Computed values

Formula & Space group & Case & measured & Functional & Remark & Result \\
\hline
Sr4TiSnO8 & C2/m & - & - & r²SCAN & - & formation energy -3.0 eV/atom \\
ordered GeBiTe$_{1.5}$Se$_{1.5}$ & Cm & - & - & LDA & - & volume 29 Å³/atom \\
MnSiO$_{3}$ & Pmma & on the lattice of CuSiO3 & - & r²SCAN & - & magnetic moment 1.0 μB/atom \\
Ta2Ge & I4/mcm & - & - & r²SCAN & - & density 14.37 g/cm³; mean distance to the nearest neighbour 2.651 Å; lattice constant a 6.191 Å; lattice constant c 5.239 Å; mean distance from the Ta site to its 15 nearest neighbours 3.060 Å \\
Ag2ScGaSe4 & I-4 & - & - & PBEsol & - & volume 25 Å³/atom \\
ordered TiNbSe$_{0.5}$S$_{0.5}$ & Imma & +1.12% shear strain between [010] and [001] & - & r²SCAN+D3(BJ) & - & lowest optical phonon at the zone centre (negative if imaginary) 71.26 cm⁻¹ \\
PbO$_{2}$ & C2/m & +3% uniaxial strain along [010] & unstrained PbO2 (β, P42/mnm): optical gap = 1.7 eV & r²SCAN & - & computed band gap 0.0 eV \\
ordered Sc$_{0.5}$Al$_{0.5}$N & P4/nmm & - & - & HSE06 & without LO-TO splitting & highest zone-center phonon 815 cm-1 \\
ZnCu$_{2}$GeTeSe$_{3}$ & Cm & - & - & r²SCAN & - & formation energy -0.4 eV/atom \\
LiTiRhPb & F-43m & - & - & AM05 & - & computed band gap 1.0 eV \\
ordered SbGaS$_{2.5}$Se$_{0.5}$ & C2 & - & - & LDA & - & volume 24 Å³/atom \\
Cs$_{3}$Rb$_{2}$CuSb$_{2}$ & R-3m & - & - & HISS & - & computed band gap 1.8 eV \\
Al$_{4}$BP$_{5}$ & I-4m2 & - & - & PET-MAD-S 1.6 (machine-learned potential) & - & elastic constant C44 72.86 GPa; Poisson's ratio (Hill average) 0.235; Vickers hardness (empirical estimate) 8.799 GPa; longitudinal speed of sound in a polycrystal 8.316 km/s; transverse speed of sound in a polycrystal 4.894 km/s; elastic Debye temperature 608.7 K \\
L12 Pt$_{3}$Ni & Pm-3m & - & - & MACE-MPA-0 (machine-learned potential) & without LO-TO splitting & highest zone-center phonon 193 cm-1 \\
ordered GeSe$_{0.25}$S$_{0.75}$ & Pm & - & - & r²SCAN-L & doubtful & hole mass (harmonic mean over directions) 1.394 m_e \\
ScTaTi$_{2}$P$_{2}$ & I4mm & - & - & WC & - & computed band gap 0.0 eV \\